Simulation summary

Compound; Symmetry; System; Theory; Remark; Highest zone-center phonon [cm-1]
Cd2HgSTe2; #8; -; r2SCAN; without LO-TO splitting; 254
MgAu5As; #123; -; MACE-MPA-0 (machine-learned potential); without LO-TO splitting; 202
Al2BiSbTe4; #10; -; r2SCAN; without LO-TO splitting; 235
AgYGaSn; Pmmm; -; PBEsol; without LO-TO splitting; 198
MgVCl6; #148; -; PBEsol; without LO-TO splitting; 334
ordered Ta0.5Nb0.5CoSi; #115; (001)-plane biaxial strain: +0.75%; PBEsol; without LO-TO splitting; 382
WAl; #123; using the TiAl cell parameters; AM05; without LO-TO splitting; 334
NiCu2; I4/mmm; -; EAM (force field); without LO-TO splitting; 254
AuCd-type MoIr; -; (001)-plane biaxial strain: +1%; HSE06; without LO-TO splitting; 223
Hg2Be3S2Te3; Imm2; -; r2SCAN; without LO-TO splitting; 521
KZrPO5; #15; using the AgZrPO5 cell parameters; PBEsol; without LO-TO splitting; 1076
PtS2Cl6; #2; under 6 GPa pressure; HSE06+D3(BJ); without LO-TO splitting; 538
Sn3TeSe8; #166; strained +1.5% in shear between [11-20] and [0001]; rVV10; without LO-TO splitting; 222
Ca4SeTe3; Cmmm; -1.5% uniaxial strain along [010]; r2SCAN; without LO-TO splitting; 245
Co2SbAsS2; #4; +1% [001] uniaxial strain; HSE06; without LO-TO splitting; 402
ordered Zr0.5Hf0.5N; #59; -; PET-MAD-S 1.6 (machine-learned potential); without LO-TO splitting; 510
YSc5Al4; #123; -; PBEsol; without LO-TO splitting; 289
NbPdAl; P63/mmc; -; SevenNet-0 (machine-learned potential); without LO-TO splitting; 292
Mg2WPt3; #123; -; SOGGA; without LO-TO splitting; 306
Mg3Ir2PdIn3; #189; -; PBEsol; without LO-TO splitting; 301
PbZrF6; Fm-3m; -; PBEsol; without LO-TO splitting; 606
AuCd-type MoPt; -; -1% [001] uniaxial strain; HSE06; without LO-TO splitting; 235
ScAuTe2; #166; -; BEEF-vdW; without LO-TO splitting; 230
NaAuCdSiS2Se2; #1; -; PBEsol; without LO-TO splitting; 526